Simulation summary

Q: What does DFT-r2SCAN give for V_O with 2 added F near the a-HfO2/a-In3GaZn2O8 interface (0.5 Å into the amorphous In3GaZn2O8 from interface 1) (remark: one site in one model; a lower structure may be missing; not checked against measurements)?
A: The energy gained by binding 2 separate interstitial F atoms from 5.4 Å into a-In3GaZn2O8 (positive if bound), EF at the top of the a-In3GaZn2O8 valence band is 3.13 eV and the EB (bound if positive) relative to 2 separate interstitial F atoms at 5.4 Å in a-In3GaZn2O8, for EF = E_midgap(a-In3GaZn2O8) is 4.74 eV.